Calculated properties

- hydrogenated amorphous silicon carbonitride (a-SiCN:H, 39 at.% H, Si36N22C28H54 cell), reaction Si-CH3 + HBr → Si-Br + CH4 of one molecule with one Si-CH3 bond, at one 1.88 Å bond picked for a low transition state, with the attacked Si bonded to 1 N and 3 C, and the leaving C to 3 H and 1 Si at angles of 106°, 112° and 116° to the bond, in the product: r²SCAN+rVV10 (remark: the glass is a bond-switching model) Si–Br_mol distance at the attacked Si 2.28 Å